Simulation summary

WNi4 (space group I4/m), (110) surface, 8.0 Å film by PBEsol → surface energy 2.98 J/m2
GeSi5N8 (space group I-4), substitutional sulfur on the nitrogen site (S_N) (next to 1 Ge and 2 Si), 1 in 16 by PBEsol → lattice constant a 6.564 Å, lattice constant c 6.723 Å, mean distance from the doped site to its 3 nearest neighbours 2.198 Å, change in volume per atom 4.698 %
InGaS2 (space group P-3m1), sheet, 2 layers by PBE+D3(BJ) → ionization potential 6.25 eV
calcite-type ZnCO3 by PBE+D3 → calculated widest gap near the Fermi level 3.728 eV, calculated gap between filled and empty levels 3.728 eV
AlCu (space group R-3m), neutral aluminum-on-copper antisite defect (Al_Cu), 32-atom cell, Cu-rich by PBE → formation energy 0.50 eV
ScNbGa2 (space group P4/mmm), (110) surface, 6.1 Å film by PBE (remark: doubtful: it includes the strain energy of another functional's geometry) → surface energy 1.17 J/m2
BN (space group P-6m2), two-dimensional crystal, 1 layer by rVV10 → ionization potential 5.85 eV
MgIn2S4 (space group I41/amd), substitutional sodium on the magnesium site (Na_Mg), 1 in 4 by r²SCAN → calculated widest gap near the Fermi level 2.247 eV, calculated gap between filled and empty levels 0.000 eV